First-principles data

* Sn3Rh2Sr2 (C2/m, monoclinic): DFT-r2SCAN average atomic basin volume of strontium from Bader analysis 20.2 Å^3, average atomic basin volume of rhodium from Bader analysis 25.0 Å^3, average atomic basin volume of tin from Bader analysis 27.1 Å^3
* RhInSr3O6 (R-3c, rhombohedral): DFT-r2SCAN O 2p electron count per atom (filled states) 5.1, O 2p-band center vs. VBM (occupied states) -3.10 eV
* VMgN2 (P2/c, monoclinic): DFT-r2SCAN electron band mass 1.10 mₑ
* ReK2Br6 (C2/m, monoclinic): r2SCAN+rVV10 electron effective mass me* along the b direction 0.97 mₑ, electron effective mass along c 1.4 mₑ
* Ag2Zn2Ga5 (P-1): DFT-r2SCAN Ga 4p electron count per atom (filled states) 2.3, barycentre of the filled part of the Ga 4p band referenced to the Fermi energy -3.85 eV
* C5H11Cl2N3 (P2_1, monoclinic): r2SCAN+rVV10 electron effective mass along [100] 1.6 mₑ, electron effective mass me* along the b direction 6.9 mₑ
* Mn2Y3C6 (P6_3/m, hexagonal): DFT-r2SCAN average atomic basin volume of yttrium from Bader analysis 14.6 Å^3, average atomic basin volume of manganese from Bader analysis 12.9 Å^3, average atomic basin volume of carbon from Bader analysis 12.0 Å^3
* SnThLi2Cl8 (P-1, triclinic): r2SCAN+rVV10 average Li Bader charge 0.90 e, average Th Bader charge 2.62 e, average Sn Bader charge 1.38 e, average Cl Bader charge -0.73 e
* Al7Cu5Sc (Imm2, orthorhombic): DFT-r2SCAN average Sc Bader charge 1.46 e, average Cu Bader charge -1.44 e, average Al Bader charge 0.82 e
* C2H8CdCl2N4S2 (Pmn2_1, orthorhombic): r2SCAN+rVV10 K/G 2.00, longitudinal speed of sound 3.66 km s⁻¹, S-wave velocity VS 2.00 km s⁻¹, mean acoustic wave velocity 2.23 km s⁻¹, Debye temperature 287 K, κL,min 0.80 W/(m·K)
* Li3RbS2 (C2/m, monoclinic): DFT-r2SCAN mh* (7° from c) 0.89 mₑ, mh* (∥ b) 3.2 mₑ, mh at 7° to the (100) plane normal 9.8 mₑ
* In2CaSi2O8 (P2_1/c, monoclinic): r2SCAN with spin–orbit coupling SOC-induced valence-band spin splitting 0.00 meV, k-linear spin-splitting coefficient of the valence band 0.00 eV Å, spin splitting of the conduction band 0.00 meV, spin-splitting coefficient αCB 0.00 eV Å
* TaTi8 (I4/mmm, tetragonal): DFT-r2SCAN R(450 nm) 50 %, R(550 nm) 50 %, R(633 nm) 53 %, R(650 nm) 53 %
* tetragonal Ba2YCu3O6 (P4/mmm): DFT-r2SCAN hole effective mass in the ab plane 2.2 mₑ
* Sn4CuRh3Sr2 (P-4m2, tetragonal): DFT-r2SCAN real part of the dielectric constant at a wavelength of 633 nm -6.1, ε″(633 nm) 11
* FeCoP2O7 (P1, triclinic): r2SCAN+U ΔHf -2.18 eV/atom